Computed values

We ran hybrid DFT (HSE06) on a (11-20) film of LaIrZn (about 11 Å thick, with Pt for the outermost Ir) and found that its calculated band gap Eg is 0.0 eV.

We ran SG4 on Sn₂GeSi(100) surface (space group Ama2, no. 40) (8.5 Å film, hydrogen-capped) and found that its calculated band gap Eg is 0.8 eV.

We ran HSE06+D3(BJ) on a sheet of La2GeI2 (space group P-3m1) (2 layers) and found that its calculated band gap Eg is 0.7 eV.

We ran hybrid DFT (HSE06) on the (10-10) surface of Nb6FeAs2 (space group P-62m) (18.3 Å film) and found that its calculated band gap Eg is 0.0 eV.

When Pd₈Au(100) surface (space group I4/mmm, no. 139) (16.5 Å film) is calculated with HSEsol, the calculated band gap Eg is 0.0 eV.

We ran HSE06+D3(BJ) on Zr₂Ti₂TeSe₄S₃ (space group Pm, no. 6) and found that its calculated band gap Eg is 0.0 eV.

When a thin (110)-oriented layer of La₃PdZn (about 10 Å thick (on the ordered crystal's own axes)) is calculated with vdW-DF-C09, the calculated band gap Eg is 0.0 eV.

We ran DFT (r2SCAN) on TiTe(100) surface (space group Pnma, no. 62) (10.1 Å film) and found that its calculated band gap Eg is 0.0 eV.

We ran MGGAC on BaPtTe(112̄0) surface (space group P6₃/mmc, no. 194) (6.9 Å film) and found that its calculated band gap Eg is 0.9 eV.

We ran DFT (PBEsol) on TiIr₂In(110) surface (space group P4/mmm, no. 123) (8.4 Å film) and found that its calculated band gap Eg is 0.0 eV.

We ran HISS on NaHgPS₄(100) surface (space group I4̄, no. 82) (15.9 Å film) (remark: doubtful: the cells may differ in a second way, such as a distortion that only some of them made, so their differences needn't come from the stated change) and found that its calculated band gap Eg is 3.8 eV.

We ran N12 on Ti₉Al₄Ga₂ (space group Cm, no. 8) and found that its calculated band gap Eg is 0.0 eV.